Simulation summary

According to PBEsol, neutral antisite Te on the Sn sublattice (next to 6 Se) in AgSn2TeSe3 (R-3m) (28-atom supercell) has a density of electronic states g(E) within roughly 0.4 eV on either side of the Fermi level of 0.379 states/eV per atom.
At the SevenNet-0 (machine-learned potential) level, Nb5Mo3 (P4/mmm) shows a frequency of the lowest Γ-point optical mode (negative values denote imaginary frequencies) of 48.38 cm-1.
At the r2SCAN level, neutral antisite Cu on the Se sublattice in Sr2Cu2SSeF2 (P4mm) (32-atom supercell) (remark: doubtful) shows a net magnetic moment of the simulation cell (spin only) of 1 μB.
According to PBEsol, the MgZn2N2(11-20) surface (P-3m1) (8.3-Å-thick slab) has a surface energy σ of 1.79 J/m².
At the HSE06 level, Ru8PbB9 (Cc) (middle pair) shows a density of electronic states g(E) within roughly 0.4 eV on either side of the Fermi level of 0.188 states/eV per atom.
According to PBEsol, a (010)-oriented slab of MgLa2IrO6 (thickness ≈ 8 Å, Se substituted for the outermost O) (remark: doubtful) has a density of electronic states g(E) within roughly 0.2 eV on either side of the Fermi level of 0.188 states/eV per atom and a near-E_F spin polarization of 52.19 %.
According to r2SCAN, the Cu6Zn5Al(010) surface (Cmmm) (12.6-Å-thick slab) has a vacuum work function of 4.81 eV.
According to PBEsol+U, the (100) surface of H2MnOCl2 (Pnma) (13.3 Å film) has a largest on-site spin moment of 4.705 μB.
At the HSEsol level, a Ge dopant on an Al site (next to 6 Al, 1 Co, 1 Cu and 3 Rh) in RhCoCu2Al6 (P3m1) (on 1 of 18 sublattice sites) shows a density of electronic states g(E) within roughly 0.4 eV on either side of the Fermi level of 0.226 states/eV per atom.
At the PBEsol level, a Sn dopant on a Sb site in CaPt5Sb (P-1) (on 1 of 6 sublattice sites) (remark: doubtful: the cells may differ in a second way, such as a distortion that only some of them made, so their differences needn't come from the stated change) shows a unit cell dimension a of 5.319 Å, a b lattice parameter of 5.298 Å and a unit cell dimension c of 10.65 Å.
According to r2SCAN, the CoPtNi2Al4(110) surface (P4mm) (4.1-Å-thick slab) has a largest on-site spin moment of 1.742 μB.
At the HISS level, the Cr2MnZnF8(100) surface (C2/m) (10.2-Å-thick slab) (remark: not the ground state) shows a net magnetization of 1.08 μB/atom.
According to r2SCAN+SOC, an Au dopant on an Ag site in HfZrAg (P4/nmm) (on 1 of 8 sublattice sites) has a density of electronic states g(E) within roughly 0.4 eV on either side of the Fermi level of 0.892 states/eV per atom.
According to PET-OMat-S (machine-learned potential), the Ba2AgCu(11-20) surface (R3m) (9.2-Å-thick slab) has a surface energy σ of 0.37 J/m².
According to LDA, the NbMo4(010) surface (Fmmm) (4.5-Å-thick slab) has a density of electronic states g(E) within roughly 0.2 eV on either side of the Fermi level of 0.907 states/eV per atom.
According to r2SCAN+D3(BJ), Zn substituting for Hg in CdHg2S3 (C2) (1 in 8) has a ΔE_sub of -0.79 eV.
At the HSE06 level, Mn substituting for Bi in Sc4BiTe3 (I4/mmm) (1 in 4) shows a ΔE_sub of 2.91 eV.
At the r2SCAN level, the MnPdP(100) surface (P4/nmm) (3.6-Å-thick slab) (remark: doubtful) shows a vacuum work function of 4.13 eV.
According to HSE06+D3(BJ), a 2D form of WMoS3Se (C2/m) (layer count 1) has an average electron effective mass of 0.36 m0.
According to PBEsol, the Sr2InSn(100) surface (P2_1/m) (12.5-Å-thick slab) has a vacuum work function of 3.12 eV.
At the TPSS level, a neutral Hf-site vacancy (site 1 of 2) in Pb3Hf2SnO9 (P3m1) (30-atom supercell) (remark: doubtful: the moment doesn't fit the electron count, so bands are partly filled on this k-mesh) shows a calculated widest DOS gap near the Fermi level E_F of 1.839 eV and a calculated E_gap (HOMO-LUMO) of 0.000 eV.
At the PBEsol level, Co4AgSe8 (F-43m) shows a volume per atom of 19.0 A^3/atom.
According to LDA, the (10-11) surface of Ba2SH2 (P-3m1) (10.2 Å film) has an ionization energy of 3.39 eV.
According to r2SCAN+rVV10, the SrAl(11-20) surface (R-3m) (6.7-Å-thick slab) has a vacuum work function of 3.17 eV.